Computed values

With r²SCAN+rVV10, we obtain for a Cl atom (bonded to B; accepting 2 H bonds from O; one of 3 alike) of intact adsorbed BCl3 on hydroxylated MgO(111), with 13.1 bridging OH per nm² (coverage 1.09 per nm²) (remark: a bond of the surface opens) a Cl–B bond length of 1.92 Å, a shortest accepted hydrogen-bond distance r(H···A) with O as donor of 2.22 Å and a z − z(top heavy atom of the adsorbate-free surface) of 2.5 Å.
Calculations on a Cl atom (in BCl2; bonded to B; one of 2 alike) of reacted BCl3 (split into BCl2 (on Ge) and Cl (on Si)) on bare Si0.5Ge0.5(100), with buckled dimers (p(2×2)) (coverage 0.82 per nm²) with r²SCAN+rVV10 (remark: one random arrangement of the alloy; other products may be lower) yield a Cl–B bond length of 1.74 Å and a z − z(top heavy atom of the adsorbate-free surface) of 2.4 Å.